{"formula": "cubic ZrN", "sg": "Fm-3m", "case": "He bound to the N vacancy, He next to 3 Zr and 3 N, including the vacancy's formation, He taken from He gas, removed N referred to the pure element", "xc": "RPBE on rescaled r2SCAN geometries", "remark": "not checked against measurements", "heat of solution without zero-point correction [eV]": 5.94, "E_sol incl. r2SCAN ZPE [eV]": 6.05}
{"formula": "W2C", "sg": "P-31m", "case": "Os on W's site, rich limits set by the pure elements or spontaneous vacancies, ignoring other compounds", "xc": "optB86b-vdW on r2SCAN geometries", "remark": "not checked against measurements", "Os impurity formation energy in the W-rich limit, referenced to bulk Os [eV]": 1.13, "Os impurity formation energy in the C-rich limit, referenced to bulk Os [eV]": 1.05}
{"formula": "cubic Mo3Al", "sg": "Pm-3n", "case": "B bound to the Mo vacancy, B next to 11 Mo and 1 Al, one Al atom moved from its own site to a site of Mo, including the vacancy's formation, B taken from B2H6 with release of H2, removed Mo referred to the pure element", "xc": "r2SCAN+rVV10 on rescaled r2SCAN geometries", "remark": "not checked against measurements", "heat of solution without zero-point correction [eV]": 2.62, "E_sol incl. r2SCAN ZPE [eV]": 2.22}
{"formula": "an extra Ir atom in amorphous Ta2O5", "case": "charge -1, Fermi level at mid-gap, mean over cells' lowest sites", "xc": "DD-PBE0 on r2SCAN geometries", "remark": "not checked against measurements; a learned potential made the glass", "dissolution energy with respect to a free Ir atom [eV]": -2.32}
{"formula": "cubic Ta", "sg": "Im-3m", "case": "bromine interstitial defect, most stable site, Br next to 6 Ta, Br taken from HBr with release of H2", "xc": "r2SCAN", "remark": "not checked against measurements", "heat of solution without zero-point correction [eV]": 4.28, "solution energy E_sol including zero-point energy [eV]": 4.30}
{"formula": "Ag atom inserted into amorphous Al3O3N", "case": "charge +2, Fermi level at mid-gap, mean over cells' lowest sites", "xc": "PBEsol on r2SCAN geometries", "remark": "not checked against measurements; a learned potential made the glass; charge or spin leaves the guest in some cells", "solution energy with respect to elemental bulk Ag [eV]": 3.10, "dissolution energy with respect to a free Ag atom [eV]": 0.01}
{"formula": "hexagonal TaSi2", "sg": "P6_222", "case": "osmium incorporated on the tantalum sublattice", "xc": "RPBE on r2SCAN geometries", "remark": "not checked against measurements", "solution energy of Os relative to bulk Os and bulk Ta [eV]": 1.23}
{"formula": "orthorhombic TiSi2", "sg": "Cmcm", "case": "I bound to the Si vacancy, the lowest of the inequivalent Si sites, I next to 4 Ti and 8 Si, including the vacancy's formation, I taken from I2 gas, removed Si referred to the pure element", "xc": "PBEsol on rescaled r2SCAN geometries", "remark": "not checked against measurements", "heat of solution without zero-point correction [eV]": 3.85, "E_sol incl. r2SCAN ZPE [eV]": 3.88}
{"formula": "P atom inserted into amorphous Ta50Si20N30", "case": "relaxed from the largest voids, mean over sites", "xc": "r2SCAN", "remark": "not checked against measurements; a learned potential made the glass; the glass settled further at some sites", "solution energy with respect to elemental bulk P [eV]": 0.03}
{"formula": "Nb", "sg": "Im-3m", "case": "Cl trapped at a vacancy, Cl next to 5 Nb, including the vacancy's formation, Cl taken from HCl with release of H2", "xc": "r2SCAN+rVV10 on rescaled r2SCAN geometries", "remark": "not checked against measurements", "heat of solution without zero-point correction [eV]": 1.75, "E_sol incl. r2SCAN ZPE [eV]": 1.73}
{"formula": "an extra Ir atom in amorphous ZrSiO4", "case": "charge +3, Fermi level at mid-gap, mean over cells' lowest sites", "xc": "PBEsol on r2SCAN geometries", "remark": "not checked against measurements; a learned potential made the glass", "solution energy with respect to elemental bulk Ir [eV]": 4.22, "dissolution energy with respect to a free Ir atom [eV]": -4.15}
{"formula": "cubic Al", "sg": "Fm-3m", "case": "phosphorus interstitial defect, most stable site, P next to 6 Al, host Al displaced off the lattice sites, P taken from P2 gas", "xc": "r2SCAN", "remark": "not checked against measurements", "heat of solution without zero-point correction [eV]": 1.68, "solution energy E_sol including zero-point energy [eV]": 1.71}